Computed values

| Compound | Symmetry | observed | Method | Remark | Result |
|---|---|---|---|---|---|
| InBa | Cmcm | - | PBEsol | - | modulus of elasticity in shear 8 GPa; E 22 GPa |
| CoMnF6 | P-1 | - | r2SCAN+U | - | modulus of elasticity in shear 35 GPa; E 80 GPa |
| Ga<sub>5</sub>Ge<sub>2</sub> | C2/m | - | r2SCAN | - | volume 24.6 Å3/atom |
| SnPbSe<sub>3</sub> | Pnma | - | G0W0 with spin-orbit coupling | - | theoretical E<sub>gap</sub> 1.14 eV |
| Zr<sub>2</sub>SbAsTe<sub>2</sub> | Pmmn | - | r2SCAN | - | modulus of elasticity in shear 57 GPa; E 139 GPa |
| Zr<sub>6</sub>Si | P2<sub>1</sub>/m | - | r2SCAN | - | crystal density 6.25 g/cm3; ΔE vs. competing phases 63 meV per atom; cohesion energy 5.84 eV/atom; density of states at the Fermi level 0.74 per eV per atom |
| ZnBeTe2 | I-42d | - | r2SCAN+rVV10 | - | volume 25.1 Å3/atom |
| Be<sub>3</sub>SiB<sub>2</sub>(112) slab | I-42d | - | r2SCAN | may be polar | γ<sub>surf</sub> 1.52 J/m^2 |
| V<sub>2</sub>TiO<sub>4</sub> | P6<sub>3</sub>mc | - | r2SCAN+U | - | maximum atomic magnetic moment μ<sub>max</sub> 2.19 μB; spontaneous magnetization 0.00 T; energetic preference for ferromagnetism over the lowest-lying alternative ordering -136 meV per magnetic atom |
| WO<sub>2</sub>(101) slab | Pnma | WO2 (P21/c): work function 4.95 eV | r2SCAN | - | electron work function 6.05 eV |
| Al<sub>4</sub>Y<sub>2</sub>Sr<sub>6</sub>O<sub>15</sub> | C2 | - | HSE06 | - | theoretical E<sub>gap</sub> 5.72 eV |
| IrLa<sub>2</sub>CaO<sub>6</sub> | R-3 | - | r2SCAN | - | crystal density 7.31 g/cm3; ΔE vs. competing phases 35 meV per atom; cohesion energy 6.19 eV/atom |